First-principles data

With PET-OMat-S (machine-learned potential), we obtain for neutral V(Cd) in tetragonal Cd2TeSe [P-4m2, tetragonal] (relative to the pure elements, supercell of 32 atoms) a formation energy of 2.53 eV.

Calculations on neutral P(In) in tetragonal In2PAs [P-4m2, tetragonal] (relative to the pure elements, supercell of 32 atoms) with rSCAN (remark: doubtful: it includes the strain energy of another functional's geometry) yield a formation energy of 2.70 eV.